Calculated properties

orthorhombic ZrNiSi2 in #31 (+3% uniaxial deformation along [001]) was studied in DFT (LDA), where its D(E) averaged from about 0.2 eV below to about 0.2 eV above EF equals 0.333 states/eV per atom.

orthorhombic Hf3ZrO8 in #38 (-0.8% (001) biaxial strain) was studied in DFT-PBE, where its volume equals 11.2 Å3/atom.

ScAlN2 in P4/mmm (+1.6% biaxial strain in the (110) plane) was studied in DFT-r2SCAN, where its volume equals 10.3 Å3/atom.

monoclinic CoAs3O9 in #9 was studied in PBE+U, where its volume equals 16.0 Å3/atom.

Within DFT-PBEsol, an isolated sheet of VS2 (vanadium disulfide) (remark: doubtful: it includes the strain energy of another functional's geometry) is found to have a ΔEf of -0.95 eV/atom.

rhombohedral Ga2Al3As5 in #160 (-4.5% (10-10) biaxial strain) was studied in DFT-PBE, where its conduction-band effective mass equals 0.16 m_e.

trigonal MoSTe in #164 was studied in DFT (LDA), where its volume equals 20.6 Å3/atom.

cubic PtMn3 in #221 was studied in DFT-PBEsol (remark: not the ground state), where its density equals 12.92 g cm⁻³, its average distance from each atom to its closest neighbor equals 2.539 Å, its a equals 3.590 Å and its Mn-site bond length averaged over the 12 nearest neighbours equals 2.539 Å.

rhombohedral Ge2Bi2Te5 in #160 (+1% (0001) biaxial strain) was studied in rev-vdW-DF2, where its volume equals 32.2 Å3/atom.

Within GW (G₀W₀@PBE), orthorhombic CSiO4 in #65 is found to have a theoretical band-gap energy of 2.97 eV.

Within r2SCAN+D3(BJ)-ATM, zinc-blende CdS in F-43m (+1.5% biaxial strain in the (111) plane) is found to have a theoretical band-gap energy of 1.48 eV. In the lab, unstrained CdS (sphalerite, F-43m) shows a band gap of 2.42 eV (298 K).

Within r2SCAN+rVV10, orthorhombic ScPb2TaO6 in #25 (remark: doubtful) is found to have a directional harmonic mean hole mass ⟨1/mh*⟩⁻¹ of 0.549 m_e.

Within MACE-MPA-0 (machine-learned potential), tetragonal Fe3Co2Mn7 in #115 is found to have an elastic modulus C44 of 135.9 GPa, a Poisson's ratio (Hill) of 0.223, a longitudinal sound speed in the polycrystalline material of 5.484 km/s, a polycrystalline transverse sound velocity of 3.274 km/s and a Debye temperature from elastic constants of 488.0 K.

monoclinic PdPtGe in #6 was studied in DFT-PBE, where its minimum distance from Pt to its nearest neighbors equals 2.482 Å and its maximum distance from Pt to its first-shell neighbors equals 2.987 Å.

Within rSCAN, trigonal PbSiC2 in #156 is found to have a ΔEf of 0.79 eV/atom.

Within DFT-PBE, rhombohedral RuIrSi4 in #166 (remark: doubtful: it includes the strain energy of another functional's geometry) is found to have a ΔEf of -0.35 eV/atom.